Simulation summary

cubic NbBiO4 (space group P213) by r²SCAN -> shear modulus G 18 GPa, elastic modulus 45 GPa
orthorhombic ReTaB (space group Cmcm) by r²SCAN -> shear modulus G 195 GPa, elastic modulus 488 GPa
Mn3Hg (space group P-4m2) by r²SCAN -> shear modulus G 43 GPa, elastic modulus 111 GPa
orthorhombic PbTlI3 (space group Cmcm) by r2SCAN+rVV10 -> shear modulus G 7 GPa, elastic modulus 19 GPa
hexagonal antiperovskite Ba3SbN by r²SCAN -> shear modulus G 13 GPa, elastic modulus 34 GPa
hexagonal MnTiGe (space group P-62m) by PBEsol -> shear modulus G 104 GPa, elastic modulus 265 GPa
BaYCuFeO5 (space group P4/nmm) by r2SCAN+U -> shear modulus G 69 GPa, elastic modulus 176 GPa
cubic CoTi3B (space group Pm-3m) by r²SCAN -> shear modulus G 80 GPa, elastic modulus 199 GPa